Calculated properties

CH3-functionalized α-cristobalite SiO2(101) with 4.9 Si–CH3 sites/nm², Xe atom (in FXe; bonded to F, and to C of the surface) of reacted XeF2 (split into CH3FXe (with CH3 from the slab, with no bond to the surface) and F (on Si)), surface coverage 0.61 nm⁻² by r2SCAN ΔSCF on r2SCAN+rVV10 geometries (remark: not checked against measurements; other products may be lower) -> core-level Xe 3d5/2 binding-energy shift (relative to Xe bonded to 2 F in gaseous XeF2) -2.86 eV, initial-state part of the Xe 3d5/2 shift (relative to Xe bonded to 2 F in gaseous XeF2) -1.84 eV, final-state (screening) part of the Xe 3d5/2 shift (relative to Xe bonded to 2 F in gaseous XeF2) -1.02 eV